Simulation summary

Task: estimate the PBEsol result for SrNi2As2 [I4/mmm, tetragonal] (+1.5% isotropic strain within the (100) plane).
Answer: lowest ω_opt(Γ) (< 0 if imaginary) -47.53 1/cm

Task: estimate the PET-MAD-S 1.6 (machine-learned potential) result for Sn6S3TeSe2 [Cm, monoclinic].
Answer: polycrystalline transverse sound velocity 1.687 km/s and θD^el 184.5 K

Task: estimate the r²SCAN+SOC result for Pd2AuCu3 [P4/mmm, tetragonal].
Answer: formation enthalpy -0.1 eV/atom

Task: estimate the BEEF-vdW result for VIr7 [Fm-3m, cubic].
Answer: B0 318 GPa

Q: What does SevenNet-0 (machine-learned potential) give for AlHfNbO6 [P-31c, trigonal]?
A: The elastic constant C44 is 83.72 GPa, the ν (Hill average) is 0.303, the longitudinal sound speed in the polycrystalline material is 6.672 km/s, the polycrystalline transverse sound velocity is 3.546 km/s and the θD^el is 529.1 K.

Q: What does r²SCAN+SOC give for YAu2Ge2 [I4/mmm]?
A: The volume is 20 Å^3/atom.

Q: What does HSE06 give for K3InBr4 [I4/mmm]?
A: The calculated band gap Eg is 3.1 eV.

Q: What does r2SCAN give for ordered AlP0.75As0.25 [P-4m2, tetragonal] (ε_[100] = -0.8%, uniaxial) (remark: without LO-TO splitting)?
A: The highest-frequency Γ mode without LO–TO splitting is 473 1/cm.